First-principles data

PBEsol run on CuILuN(11-20) surface (P3m1), 3.7-Å-thick slab finished: surface energy = 0.6 J m-2
PBEsol run on C3Hf4N2Nb (Imm2) finished: volume = 12 Å³ per atom
PBEsol run on O9ReW2 (Cmmm), P-on-O substitution (site 1 of 4), 1 of 18 replaced finished: energy of substitution = 4.3 eV
LAK run on MgSnAs2 (R3m), In substituting for Mg, 1 in 7 (remark: doubtful: it includes the strain energy of another functional's geometry) finished: energy of substitution = 0.4 eV